compound  symmetry  method  ΔH$_{f}$ [eV per atom]
Ti$_{6}$RhAs$_{2}$  P-62m  r2SCAN meta-GGA  -0.79